| Crystal | Space group | Functional | Result |
|---|---|---|---|
| Rb$_2$PbO$_3$ | Cmc2$_1$ | r²SCAN+rVV10+SOC | calculated lowest direct bandgap 1.934 eV |
| Ga$_2$SbTeSe$_3$ | Cm | HSE06 hybrid DFT | density of states within about 0.4 eV of the Fermi energy 0.335 states/eV per atom |